[HISS] monoclinic HfO2 (P21/c), La–C complex (LaHf–CO), on the O site with 4 Hf neighbours at a mean 2.20 Å, net spin 1 μB at charge -2 and 0 μB at charge -3, in a metastable form at charge -3 (remark: the pair isn't bound at some charges; this method missed its lab check): (-2/-3) level relative to the valence band maximum = 4.70 eV, (-2/-3) level's depth below the conduction band minimum = 1.87 eV
[hybrid DFT (HSE06)] Si, Cl–Se complex (Cl_i–Se_Si), net spin 0 μB at charge +1 and 1 μB at charge 0 (remark: it has rearranged away from the named sites; depends on the cell's size): (+1/0) level relative to the valence band maximum = 1.08 eV, (+1/0) level's depth below the conduction band minimum = 0.06 eV
[DD-r2SCAN] monoclinic O2Zr, N–Ca complex (NO–CaZr), in its lowest form at each charge (remark: not checked against measurements): (+2/+1) level relative to the valence band maximum = 2.05 eV, pressure coefficient of the (+2/+1) charge transition level with respect to the valence band edge = -22 meV/GPa, pressure coefficient of EC − ε(+2/+1) = 24 meV/GPa
[DD-r2SCAN] 3C-SiC (F-43m), Mo on Si's site, net spin 0 μB at charge +2 and 1 μB at charge +1: (+2/+1) level relative to the valence band maximum = 0.72 eV, (+2/+1) level's depth below the conduction band minimum = 1.88 eV